* bare GaN(0001)-2×2 surface with Ga adatoms, neutral Al atom on Ga's site, 1.05 nm² surface cell: r2SCAN+rVV10 (remark: this method missed its lab check) segregation energy from the fifth atomic layer to an adatom's place (negative if favourable) 2.21 eV, segregation energy from the fifth atomic layer to the top atomic layer (a site that bears an adatom) (negative if favourable) 0.63 eV, segregation energy from the fifth atomic layer to the top atomic layer (a threefold site) (negative if favourable) 0.34 eV, segregation energy from the fifth atomic layer to the third atomic layer (negative if favourable) -0.09 eV
* bare GaN(0001)-2×2 surface with Ga adatoms, neutral Be atom on Ga's site, 1.05 nm² surface cell: r2SCAN+rVV10 (remark: this method missed its lab check; the polar slab has an unscreened field) segregation energy from the fifth atomic layer to an adatom's place (negative if favourable) 1.68 eV, segregation energy from the fifth atomic layer to the top atomic layer (a threefold site) (negative if favourable) -0.74 eV, segregation energy from the fifth atomic layer to the third atomic layer (negative if favourable) -0.17 eV
* bare GaN(0001)-2×2 surface with Ga adatoms, neutral Ca atom on Ga's site, 1.05 nm² surface cell: RPBE//r2SCAN+rVV10 (remark: r2SCAN+rVV10 missed its lab check; includes a rearrangement of the surface; the dopant has lost some of that site's bonds; the polar slab has an unscreened field) segregation energy from the fifth atomic layer to an adatom's place (negative if favourable) -0.40 eV